Computed values

HfAl4C4 (P-3m1, no. 164), dilute Zr solute
functional: DFT (r2SCAN)
remark: it replaces Hf
heat of solution at saturation: 0.06 eV
change of volume: 1.2 Å³ per solute atom

(01-12) In2(CN2)3 surface (R-3c, no. 167), top layer N, then C
functional: DFT (r2SCAN)
surface energy: 0.49 J/m²

magnesium orthotitanate (P4_122, no. 91), H at an interstitial site
functional: r2SCAN with HSE06 band edges
zero phonon line (hole capture at charge 0): 3.97 eV
relaxation energy (hole capture at charge 0): 1.07 eV
mean phonon energy (hole capture at charge 0): 75 meV
lower bound on the Huang Rhys factor (hole capture at charge 0): 14.2
classical barrier to nonradiative capture (hole capture at charge 0): 1.96 eV
emission peak if radiative (hole capture at charge 0): 2.90 eV

(110) Hf5Si4 surface (P4_12_12, no. 92), top layer a half layer of Hf, then 2 Si
functional: DFT (r2SCAN)
surface energy: 2.09 J/m²

α-aluminium oxide, pair made of C substituting for O and Cu at an interstitial site
functional: DFT (r2SCAN)
remark: C_O–Cu_i(+8) may not be converged; C_O–Cu_i(+7) may not be converged; the host may rearrange around C_O–Cu_i(+7); a level of C_O–Cu_i may be missing
transition level above valence band (+8/+7): -0.59 eV

(103) LaRu2GeP surface (I4mm, no. 107), top layer Ru, then P
functional: DFT (r2SCAN)
work function: 3.83 eV

3R-molybdenum sulfide selenide (R3m, no. 160), S on the Mo site
functional: r2SCAN+rVV10 with HSE06 band edges
unpaired electrons (charge 0): 0.00
unpaired electrons (charge -1): 1
unpaired electrons (charge -2): 0.00

ZnGa3ON3 (P1, no. 1), Li substituting for Zn, site 1a at 0.16 0.82 0.25
functional: r2SCAN with HSE06 band edges
remark: further charges may be stable
emission width at 300 K (electron capture at charge 0): 0.50 eV

(0001) MnNiP surface (P-62m, no. 189), top layer Ni3P2, then Mn3P and, on the other side, top layer Mn3P, then Ni3P2
functional: DFT (r2SCAN)
mean surface energy: 1.69 J/m²
mean tensile surface stress averaged over directions: 0.8 N/m

Sr2Ti2Sb2OF2 (I4/mmm), neutral Ti vacancy, Ti-rich
functional: DFT (r2SCAN)
unrelaxed formation energy: 3.13 eV
change of net moment: 0.4 μB

wurtzite aluminum nitride, pair made of C substituting for N and the Al vacancy
functional: hybrid DFT (HSE06)
remark: C_N–v_Al(+3) can rearrange into a lower defect; C_N–v_Al(+3) may not be converged; C_N–v_Al can rearrange into a lower defect
net spin moment (charge +3): 1 μB

(001) AgOF surface (P-1, no. 2), top layer a half layer of O, then a half layer of O and Ag
functional: DFT (r2SCAN)
surface energy: 0.09 J/m²

silicon (Fd-3m, no. 227), interstitial Ge diffusion, diamond-cubic, neutral charge state
functional: hybrid DFT (HSE06)
migration barrier (in all three dimensions): 0.56 eV

defect chalcopyrite ZnGa2Se4 (I-4), Se on Zn's site, in the growth that favours it most
functional: r2SCAN with HSE06 band edges
formation energy with Fermi level at valence band top (charge +2): 0.52 eV
formation energy with Fermi level at valence band top (charge +1): 0.70 eV
formation energy with Fermi level at valence band top (charge 0): 1.37 eV
formation energy with Fermi level at valence band top (charge -1): 3.17 eV
formation energy with Fermi level at valence band top (charge -2): 5.04 eV

HgCdTe (Hg fraction 0.886) (F-43m, no. 216), random alloy
functional: r2SCAN+rVV10
mean nearest neighbour distances (Hg–Te): 2.83 Å
mean nearest neighbour distances (Cd–Te): 2.82 Å

BaSnS3 (Pnma, no. 62), interstitial S, in the growth that favours it most
functional: r2SCAN+rVV10 with HSE06 band edges
formation energy with Fermi level in mid gap: 1.57 eV

ordered Hg0.25Cd0.75Cl2 (R-3m, no. 166), Cd vacancy, in equilibrium with the phases into which the crystal would decompose
functional: r2SCAN+rVV10 with HSE06 band edges
formation energy with Fermi level at valence band top (charge +2): 2.79 eV
formation energy with Fermi level at valence band top (charge +1): 2.69 eV
formation energy with Fermi level at valence band top (charge 0): 3.21 eV
formation energy with Fermi level at valence band top (charge -1): 4.05 eV
formation energy with Fermi level at valence band top (charge -2): 5.95 eV

LaV2O6(IO3) (Pbcm, no. 57), Ni substituting for vanadium, site 4c at 0.47 0.25 0
functional: r2SCAN with HSE06 band edges
zero phonon line (electron capture at charge -1): 2.05 eV
relaxation energy (electron capture at charge -1): 0.66 eV
mean phonon energy (electron capture at charge -1): 64 meV
lower bound on the Huang Rhys factor (electron capture at charge -1): 10.3
classical barrier to nonradiative capture (electron capture at charge -1): 0.73 eV
emission peak if radiative (electron capture at charge -1): 1.39 eV

Ca2LaNbO6 (Pc, no. 7), O vacancy, site 2a at 0.39 0.43 0.19, in the growth that favours it most
functional: r2SCAN with HSE06 band edges
remark: further charges may be stable
formation energy with Fermi level at valence band top (charge +2): -5.61 eV
formation energy with Fermi level at valence band top (charge +1): -2.06 eV
formation energy with Fermi level at valence band top (charge 0): 2.15 eV

CaMg3(CO3)4 (R32), (10-11) surface, ending in O over O and C, from the bulk band edges
functional: DFT (r2SCAN)
ionization potential: 7.03 eV

(011) BaLaAgTe2S surface (Cmcm, no. 63), top layer Ag, then Te
functional: r2SCAN+rVV10
surface energy: 0.54 J/m²

Na2Ba2UO2S4 (P-1, no. 2), S on the O site
functional: r2SCAN with HSE06 band edges
zero phonon line (electron capture at charge +1): 2.05 eV
relaxation energy (electron capture at charge +1): 0.74 eV
mean phonon energy (electron capture at charge +1): 26 meV
lower bound on the Huang Rhys factor (electron capture at charge +1): 29.0
classical barrier to nonradiative capture (electron capture at charge +1): 0.58 eV
emission peak if radiative (electron capture at charge +1): 1.31 eV

α-quartz silicon dioxide (P3_221, no. 154), pair made of S substituting for O and H at an interstitial site
functional: PBE0
transition level above valence band (+1/-1): 5.42 eV

ordered Mg0.25Cd0.25Zn0.5Te (I-42m, no. 121), Li substituting for Zn, in the growth that favours it most
functional: r2SCAN+rVV10 with HSE06 band edges
formation energy with Fermi level at valence band top (charge +1): 1.43 eV
formation energy with Fermi level at valence band top (charge 0): 1.04 eV
formation energy with Fermi level at valence band top (charge -1): 1.11 eV